Simulation summary

InGaAs2 in Pmc21 by DFT (r2SCAN) -> formation energy -0.40 eV per atom
RbNa2SbO4 in I-42m by DFT (r2SCAN) -> cell parameter a 5.951 angstrom, cell length c 7.658 angstrom, density ρ 3.884 g cm⁻³, mean nearest-neighbour (NN) spacing 2.121 angstrom
Y2TeSe3 in #115 by SevenNet-0 (machine-learned potential) -> compression modulus 79 GPa
YGaSe2 in Pm by DFT (r2SCAN) -> V/N 22.3 Å³/atom